| Formula | Symmetry | Case | Theory | Remark | Result |
|---|---|---|---|---|---|
| Ta$_{2}$Ru$_{2}$NiCo$_{3}$ | C2/m, no. 12 | - | DFT-PBEsol | - | density of states N(E) averaged over approximately E$_{F}$ ± 0.2 eV 1.026 states/eV per atom; Voigt–Reuss–Hill shear modulus 137.2 GPa; E$_{Hill}$ 353.2 GPa; ν$_{H}$ 0.287; polycrystalline longitudinal sound velocity 5.918 km s⁻¹; polycrystalline transverse sound velocity 3.233 km s⁻¹ |
| Pb$_{4}$CdS$_{3}$Se$_{2}$ | I4mm, no. 107 | - | hybrid DFT (HSE06) | - | atomic volume 27 Å³ per atom |
| RbPBr$_{6}$ | C2/m, no. 12 | +3% biaxial strain in the (001) plane | hybrid DFT (HSE06) | - | maximum first-shell Br–neighbour separation r$_{max}$ 2.356 angstrom; lattice strain perpendicular to the (001) planes -0.729 % |
| trirutile MgTa$_{2}$O$_{6}$ | - | +0.8% uniaxial strain along [110] | hybrid DFT (HSE06) | - | average Poisson strain -0.102 % |
| Y$_{2}$Ag | I4/mcm, no. 140 | - | hybrid DFT (HSE06) | - | formation energy from the elements -0.2 eV/atom |
| Cs$_{3}$FBr$_{2}$ | P$\bar{3}$m1, no. 164 | - | rSCAN | - | calculated lowest direct band-gap energy E$_{dir}$ 4.897 eV |
| CsLiSe | P4/nmm, no. 129 | - | PET-OMat-S (machine-learned potential) | - | elastic stiffness c44 9.76 GPa; ν$_{H}$ 0.232; polycrystalline longitudinal sound velocity 2.786 km s⁻¹; polycrystalline transverse sound velocity 1.645 km s⁻¹; θ$_{D}$ from elastic constants 174.6 K |
| CaMgLaWO6 | Cm | - | DFT (r2SCAN) | without LO-TO splitting | highest Γ-point phonon frequency 740 1/cm |
| zinc-blende GaSb | F-43m | +4.5% shear strain between [110] and [001] | BLYP | - | lowest optical-branch frequency at the BZ center (negative for an imaginary mode) 186.7 1/cm |
| TiNb$_{2}$C$_{2}$ | R$\bar{3}$m, no. 166 | - | DFT-PBEsol | - | bulk modulus B 239 GPa |
| MgBi$_{2}$HfO$_{6}$ | R3, no. 146 | - | SevenNet-0 (machine-learned potential) | - | atomic volume 14 Å³ per atom |
| Zn3SnS4 | I-42m | - | DFT-PBEsol | - | formation energy from the elements -0.6 eV/atom |
| NiPtAl$_{2}$ | P4/mmm, no. 123 | - | optB88-vdW | - | formation energy from the elements -0.8 eV/atom |
| anti-rutile Ti$_{2}$N | - | - | GFN1-xTB (tight binding) | without LO-TO splitting | highest Γ-point phonon frequency 359 1/cm |
| CaHfGa | P4/nmm | - | vdW-DF3-opt2 | - | atomic volume 24 Å³ per atom |
| ThNBr | P4/nmm, no. 129 | -1.5% biaxial strain in the (001) plane | DFT (r2SCAN) | - | atomic volume 23 Å³ per atom |
| Rb$_{2}$Li$_{2}$CaZnSe$_{4}$ | C222, no. 21 | - | DFT-PBEsol | - | static k value 11 |
| Ta$_{2}$Nb$_{3}$W | R$\bar{3}$m, no. 166 | - | DFT-PBEsol | - | elastic stiffness c33 316.7 GPa; elastic stiffness c44 79.42 GPa; ν$_{H}$ 0.341; polycrystalline longitudinal sound velocity 4.932 km s⁻¹; polycrystalline transverse sound velocity 2.423 km s⁻¹; θ$_{D}$ from elastic constants 309.9 K |
| La2YScO8 | Cm | - | hybrid DFT (HSE06) | - | frequency of the highest optical mode at Γ in the computed cell 963.1 1/cm; LaYO$_{4}$–LaScO$_{4}$ mixing energy (Cm endmembers as reference) 2.451 meV per atom |
| Ba$_{2}$Zn$_{3}$ | C2/m, no. 12 | - | DFT (r2SCAN) | - | atomic volume 30 Å³ per atom |
| Zr$_{6}$N | P$\bar{3}$1m, no. 162 | - | DFT-PBEsol | - | formation energy from the elements -0.6 eV/atom |
| ReRhCoSi | F$\bar{4}$3m, no. 216 | - | OFR2 | - | formation energy from the elements 0.2 eV/atom |
| V$_{3}$Pd$_{2}$ | I4/mmm, no. 139 | - | DFT (r2SCAN) | - | atomic volume 14 Å³ per atom |
| Ba$_{2}$CN$_{2}$BrI | Cm, no. 8 | - | DFT-PBEsol | doubtful | direction-averaged hole mass m$_{h}$ (harmonic mean) 1.384 m_e |